Simulation summary

At the r2SCAN meta-GGA level, an O atom (neighbours Ga at 1.81 Å (which has 4 O), Zn at 1.96 Å (5 O), In at 2.11 Å (6 O)) in amorphous InGaZnO_x (In/Ga/Zn molar ratio 1/3/6) (defect-free, melt-quenched sample 6) (remark: not checked against measurements; a learned potential made the glass) shows an initial-state O 1s binding-energy shift (relative to its element's mean in the defect-free film) of -0.38 eV.